DFT results

Compound & System & Method & Remark & Coordination of Cl \\
\hline
additional Cl atom in a-Ta₄N₅ & mean over cells, at the most stable site & r2SCAN meta-GGA & a most stable site has a host atom moved to another place, and a lower one may have been missed; a learned potential made the glass & 5 \\